DFT results

* LiBS2 (I-42d): LDA elastic constant C33 87.86 GPa, elastic constant C44 60.14 GPa, highest zone-centre vibration of the computed cell 705.7 cm⁻¹, median energy of the optical transitions 6.612 eV, Poisson's ratio (Hill average) 0.292, longitudinal speed of sound in a polycrystal 7.330 km/s